Cr–Ge pair (neutral atoms, isolated), lowest electronic state found, relative to the separated-atom limit
functional: scalar-relativistic ωB97M-V
remark: not checked against measurements
energy relative to the separated atoms at R = 1.2 Å: 40.58 eV
energy relative to the separated atoms at R = 1.3 Å: 25.45 eV
energy relative to the separated atoms at R = 1.4 Å: 15.94 eV
energy relative to the separated atoms at R = 1.5 Å: 9.838 eV
energy relative to the separated atoms at R = 1.6 Å: 5.874 eV
energy relative to the separated atoms at R = 1.8 Å: 1.586 eV

an isolated pair of neutral Te and Hg atoms, lowest electronic state found, relative to the separate atoms
functional: scalar-relativistic ωB97M-V
remark: not checked against measurements
energy relative to the separated atoms at R = 0.9 Å: 558.6 eV
energy relative to the separated atoms at R = 1 Å: 355.3 eV
energy relative to the separated atoms at R = 1.1 Å: 226.4 eV
energy relative to the separated atoms at R = 1.2 Å: 145.1 eV
energy relative to the separated atoms at R = 1.3 Å: 93.62 eV
energy relative to the separated atoms at R = 1.4 Å: 60.75 eV

Cu–Re pair (neutral atoms, isolated), lowest electronic state found, relative to the separated-atom limit
functional: scalar-relativistic CCSD(T)
remark: not checked against measurements; lacks spin-orbit coupling, which matters here; less sure, as one determinant describes the pair poorly
energy relative to the separated atoms at R = 1 Å: 151.8 eV
energy relative to the separated atoms at R = 1.1 Å: 93.55 eV
energy relative to the separated atoms at R = 1.2 Å: 58.46 eV
energy relative to the separated atoms at R = 1.5 Å: 15.22 eV

F–Cl pair (neutral atoms, isolated), lowest electronic state found, relative to the separated-atom limit
functional: scalar-relativistic Hartree-Fock
remark: not checked against measurements
energy relative to the separated atoms at R = 1.4 Å: 0.488 eV
energy relative to the separated atoms at R = 1.5 Å: -0.245 eV

Ru–Bi pair (neutral atoms, isolated), lowest electronic state found, relative to the separated-atom limit
functional: scalar-relativistic PBE0
remark: not checked against measurements; lacks spin-orbit coupling, which matters here
energy relative to the separated atoms at R = 2 Å: 1.609 eV
energy relative to the separated atoms at R = 2.2 Å: -0.861 eV
energy relative to the separated atoms at R = 2.4 Å: -1.639 eV

He–Ca pair (neutral atoms, isolated), lowest electronic state found, relative to the separated-atom limit
functional: scalar-relativistic Hartree-Fock
remark: not checked against measurements
energy relative to the separated atoms at R = 1.2 Å: 9.685 eV
energy relative to the separated atoms at R = 1.3 Å: 6.776 eV
energy relative to the separated atoms at R = 1.4 Å: 4.763 eV
energy relative to the separated atoms at R = 1.5 Å: 3.390 eV
energy relative to the separated atoms at R = 1.6 Å: 2.462 eV
energy relative to the separated atoms at R = 1.8 Å: 1.417 eV

Be–Hf pair (neutral atoms, isolated), lowest electronic state found, relative to the separated-atom limit
functional: scalar-relativistic r²SCAN
remark: not checked against measurements
energy relative to the separated atoms at R = 0.45 Å: 633.2 eV
energy relative to the separated atoms at R = 0.5 Å: 461.3 eV
energy relative to the separated atoms at R = 0.6 Å: 260.1 eV

Be–Co pair (neutral atoms, isolated), lowest electronic state found, relative to the separated-atom limit
functional: scalar-relativistic Hartree-Fock
remark: not checked against measurements
energy relative to the separated atoms at R = 0.35 Å: 626.0 eV
energy relative to the separated atoms at R = 0.4 Å: 444.3 eV
energy relative to the separated atoms at R = 0.45 Å: 326.0 eV
energy relative to the separated atoms at R = 0.5 Å: 244.0 eV
energy relative to the separated atoms at R = 0.6 Å: 139.1 eV
energy relative to the separated atoms at R = 0.7 Å: 80.40 eV

Ga–Xe pair (neutral atoms, isolated), lowest electronic state found, relative to the separated-atom limit
functional: scalar-relativistic CCSD(T)
remark: not checked against measurements
energy relative to the separated atoms at R = 0.7 Å: 805.2 eV
energy relative to the separated atoms at R = 0.8 Å: 490.5 eV
energy relative to the separated atoms at R = 0.9 Å: 301.2 eV
energy relative to the separated atoms at R = 1 Å: 190.1 eV
energy relative to the separated atoms at R = 1.1 Å: 124.3 eV
energy relative to the separated atoms at R = 1.2 Å: 83.81 eV

isolated neutral Ru–Ru atom pair, lowest electronic state found, relative to the separated-atom limit
functional: scalar-relativistic LDA
remark: not checked against measurements
energy relative to the separated atoms at R = 0.7 Å: 921.2 eV
energy relative to the separated atoms at R = 0.8 Å: 530.5 eV
energy relative to the separated atoms at R = 0.9 Å: 306.6 eV
energy relative to the separated atoms at R = 1 Å: 179.8 eV
energy relative to the separated atoms at R = 1.1 Å: 105.3 eV
energy relative to the separated atoms at R = 1.2 Å: 60.28 eV

Sc–Cr pair (neutral atoms, isolated), lowest electronic state found, relative to the separated-atom limit
functional: scalar-relativistic PBE0
remark: not checked against measurements
energy relative to the separated atoms at R = 0.5 Å: 966.3 eV
energy relative to the separated atoms at R = 0.6 Å: 532.0 eV
energy relative to the separated atoms at R = 0.7 Å: 286.8 eV
energy relative to the separated atoms at R = 0.8 Å: 164.8 eV
energy relative to the separated atoms at R = 0.9 Å: 100.6 eV
energy relative to the separated atoms at R = 1 Å: 61.11 eV

V–La pair (neutral atoms, isolated), lowest electronic state found, relative to the separated-atom limit
functional: scalar-relativistic PBE0
remark: not checked against measurements
energy relative to the separated atoms at R = 0.3 Å: 8100.4 eV
energy relative to the separated atoms at R = 0.35 Å: 5469.4 eV
energy relative to the separated atoms at R = 0.4 Å: 3854.8 eV
energy relative to the separated atoms at R = 0.45 Å: 2773.6 eV
energy relative to the separated atoms at R = 0.5 Å: 1992.7 eV
energy relative to the separated atoms at R = 0.6 Å: 1070.7 eV

H–Ta pair (neutral atoms, isolated), lowest electronic state found, relative to the separated-atom limit
functional: scalar-relativistic MP2
remark: not checked against measurements
energy relative to the separated atoms at R = 0.07 Å: 7998.3 eV
energy relative to the separated atoms at R = 0.1 Å: 4559.7 eV
energy relative to the separated atoms at R = 0.125 Å: 3127.4 eV
energy relative to the separated atoms at R = 0.15 Å: 2246.5 eV
energy relative to the separated atoms at R = 0.2 Å: 1252.9 eV
energy relative to the separated atoms at R = 0.25 Å: 757.2 eV

Sr–Xe pair (neutral atoms, isolated), lowest electronic state found, relative to the separated-atom limit
functional: scalar-relativistic ωB97M-V
remark: not checked against measurements
energy relative to the separated atoms at R = 0.8 Å: 625.9 eV
energy relative to the separated atoms at R = 0.9 Å: 403.5 eV
energy relative to the separated atoms at R = 1 Å: 273.4 eV
energy relative to the separated atoms at R = 1.1 Å: 191.5 eV
energy relative to the separated atoms at R = 1.2 Å: 136.7 eV
energy relative to the separated atoms at R = 1.3 Å: 98.33 eV

an isolated pair of neutral Si and S atoms, lowest electronic state found, relative to the separate atoms
functional: scalar-relativistic PBE0
remark: not checked against measurements
energy relative to the separated atoms at R = 1.5 Å: -0.297 eV
energy relative to the separated atoms at R = 1.6 Å: -3.283 eV

Sc–Cu pair (neutral atoms, isolated), lowest electronic state found, relative to the separated-atom limit
functional: scalar-relativistic LDA
remark: not checked against measurements
energy relative to the separated atoms at R = 0.5 Å: 1092.9 eV
energy relative to the separated atoms at R = 0.6 Å: 562.7 eV
energy relative to the separated atoms at R = 0.7 Å: 311.1 eV
energy relative to the separated atoms at R = 0.8 Å: 183.6 eV
energy relative to the separated atoms at R = 0.9 Å: 112.6 eV
energy relative to the separated atoms at R = 1 Å: 69.60 eV